DFT results

Al8SbAs7 [F-43m], Nb on Al's site, an ordered alloy, on the 16e site with 4 As neighbours at a mean 2.48 Å by DFT (r2SCAN) → distance from the Nb atom to its nearest neighbour, As (charge +2) 2.50 Å, displacement of the Nb atom from the lattice site (charge +2) 0.07 Å, distance from the Nb atom to its nearest neighbour, As (charge +1) 2.55 Å, displacement of the Nb atom from the lattice site (charge +1) 0.05 Å, distance from the Nb atom to its nearest neighbour, As (charge 0) 2.58 Å, displacement of the Nb atom from the lattice site (charge 0) 0.02 Å